Within detailed balance with unit sticking on rev-vdW-DF2, AlH(CH₃)Cl/Ni₂Al₃(101̄1) (Al-terminated) (remark: this method missed its lab check on binding energies) is found to have a log10 of the desorption rate constant in s⁻¹ at 200 °C of -6.2, a log10 of the desorption rate constant in s⁻¹ at 300 °C of -2.1 and a log10 of the desorption rate constant in s⁻¹ at 400 °C of 0.8.